Computed values

Task: estimate the r²SCAN result for F₂Hg₃S₂ (I2₁3).
Answer: longitudinal e_max 0.62 C/m², absolute value of the hydrostatic piezoelectric charge coefficient 0.0 pC/N, largest squared thickness coupling factor 3.9 % and maximum e31,f 1.03 C/m²

Q: What does r²SCAN give for CuLa₃S₇Si (P6₃)?
A: The first moment of the normalized lanthanum partial phonon density of states is 109 cm-1, the first moment of the normalized copper partial phonon density of states is 141 cm-1, the first moment of the normalized silicon partial phonon density of states is 393 cm-1 and the first moment of the normalized sulfur partial phonon density of states is 241 cm-1.